When HgZn3S2Se2 [Pm] (under uniaxial strain of +3% in the [100] direction) is calculated with hybrid DFT (HSE06), the lowest optical phonon frequency at Γ (imaginary shown as negative) is 36.31 cm-1.

When atokite (Pd3Sn) (-1.5% (111) biaxial strain) is calculated with DFT-LDA, the lowest optical phonon frequency at Γ (imaginary shown as negative) is 115.5 cm-1.

When Mg2STe [P3m1] (under uniaxial strain of -1% in the [0001] direction) is calculated with hybrid DFT (HSE06), the lowest optical phonon frequency at Γ (imaginary shown as negative) is 32.23 cm-1.

We ran r2SCAN+D3(BJ) on In2Ga2S3Se [Cm] (+3% biaxial strain in (100), no Poisson relaxation) and found that its lowest optical phonon frequency at Γ (imaginary shown as negative) is 53.26 cm-1.